Simulation summary

At the PET-OMat-S (machine-learned potential) level, SnSi4C5 [#44] shows an elastic Debye temperature θD of 874.8 K.